DFT-r2SCAN gives Sc2Co3Rh (P63/mmc, no. 194) an electrons per atom (filled shells, Sc 3d) of 1.9, a band centre from the Fermi level (filled shells, Sc 3d) of -2.25 eV, an electrons per atom (filled shells, Co 3d) of 7.8, a band centre from the Fermi level (filled shells, Co 3d) of -2.46 eV, an electrons per atom (filled shells, Rh 4d) of 8.4 and a band centre from the Fermi level (filled shells, Rh 4d) of -2.97 eV.

DFT-r2SCAN predicts that MgZn2Al (Cmcm, no. 63) has an interband ε2 (3 eV) of 13 and an interband ε2 (5 eV) of 2.0.

r2SCAN+U+rVV10 predicts that KLiMnI4 (I-4, no. 82) has a nearest neighbours (Li–I) of 2.73 Å, a nearest neighbours (Mn–I) of 2.76 Å and a nearest neighbours (K–I) of 3.47 Å.

DFT-r2SCAN predicts that TaIr3Ga2 (P4/mmm, no. 123) has a theoretical band gap with spin-orbit coupling of 0.00 eV.

DFT-r2SCAN predicts that Ti2Fe2Zn (Immm) has a nearest neighbours (Fe–Fe) of 2.19 Å, a nearest neighbours (Fe–Zn) of 2.46 Å and a nearest neighbours (Ti–Fe) of 2.53 Å.

DFT-HSE06 predicts that BaZnH4 (I41/amd, no. 141) has a theoretical band gap of 2.94 eV.

DFT-r2SCAN gives ScMn2Pd5 (I4/mmm, no. 139) a field gradient Vzz (Sc) of -0.43 ×10²¹ V/m², a field gradient's asymmetry (Sc) of 0.00, a quadrupole coupling size (Sc) of 2.28 MHz, a highest NQR line (Sc) of 0.489 MHz, a field gradient Vzz (Mn) of -1.87 ×10²¹ V/m² and a field gradient's asymmetry (Mn) of 0.00.

DFT-r2SCAN predicts that Ru2WGa (P4/mmm) has an elastic constant (C11) of 392 GPa, an elastic constant (C12) of 201 GPa, an elastic constant (C13) of 236 GPa, an elastic constant (C33) of 355 GPa, an elastic constant (C44) of 158 GPa and an elastic constant (C66) of 160 GPa.